According to GFN1-xTB (tight binding), TaSi3C4 in P3m1 has a lowest zone-center optical phonon frequency (negative if imaginary) of 57.56 cm⁻¹.
At the MACE-MPA-0 (machine-learned potential) level, LiAgSiO₃ in #25 shows a lowest zone-center optical phonon frequency (negative if imaginary) of 44.49 cm⁻¹.
According to DFT (PBEsol), hexagonal CdSe (under biaxial strain of +1.5% in the (0001) plane) has a lowest zone-center optical phonon frequency (negative if imaginary) of 34.13 cm⁻¹.
At the DFT (PBE) level, Ca2ZrHfO6 in R3m shows a lowest zone-center optical phonon frequency (negative if imaginary) of -195.8 cm⁻¹, a mean high-frequency relative permittivity of 4.285, a long-wavelength index of refraction (isotropic average) of 2.070 and a signed birefringence (n_ε − n_ω) of -0.025.
At the EAM (force field) level, TiWAl₆ intermetallic in #123 (remark: doubtful: it relaxed to a cell whose proportions differ from the given one's by over 8%) shows a lowest zone-center optical phonon frequency (negative if imaginary) of 85.02 cm⁻¹.
At the PET-OMat-S (machine-learned potential) level, Ni₃AgCu₂Sn₂ intermetallic in #25 shows a lowest zone-center optical phonon frequency (negative if imaginary) of 85.84 cm⁻¹.
According to DFT (PBEsol), beryllium zinc telluride (BeZn₃Te₄) in #156 ([11̄00], [0001] shear strain component = +5.4%) has a lowest zone-center optical phonon frequency (negative if imaginary) of 32.11 cm⁻¹.
At the PET-OMat-S (machine-learned potential) level, NiCuAl2 in P4/mmm (+3% uniaxial strain along [001]) shows a lowest zone-center optical phonon frequency (negative if imaginary) of 141.2 cm⁻¹.